Calculated properties

## TiWC (space group No. 156)
PBEsol results
mean density of states in a window of roughly ±0.2 eV centred on E_F: 0.345 states/eV per atom
mean Fermi speed: 2.193 10⁵ m/s

## L12 lanthanum tristannide (space group No. 221), Sr-on-La substitution, substitution level 1/8
PBEsol results
substitution energy: 0.81 eV